Crystal  System  Theory  Remark  Result
gaseous MoH6  -  PBE0-D3(BJ)  -  min. d(Mo-H) (central atom–ligand) 1.627 Å; longest molybdenum-hydrogen distance from centre to ligand 1.680 Å; intrinsic atomic orbital (IAO) charge of the central Mo atom 0.51 e; net Bader charge on the Mo center 1.36 e
Mo(110) under a methylated silica monolayer that faces it with 2 metal-bound oxygens and 2 hydroxyl groups per Si8O12 cell  a proxy for a low-k dielectric  r²SCAN+rVV10  an idealized interface  d<sub>min</sub>(Mo-H) 2.50 Å; d<sub>min</sub>(Mo-O) 2.17 Å; d<sub>min</sub>(Mo-Si) 3.32 Å; work function including the monolayer's own dipole 2.62 eV; Bader charge of the monolayer per cell -1.65 e
gaseous [MoH5]2  -  PBE0-D3(BJ)  -  min. d(Mo-H) (central atom–ligand) 1.676 Å; longest molybdenum-hydrogen distance from centre to ligand 2.155 Å; intrinsic atomic orbital (IAO) charge of the central Mo atom 0.61 e; net Bader charge on the Mo center 1.31 e; spacing between the two central atoms 2.362 Å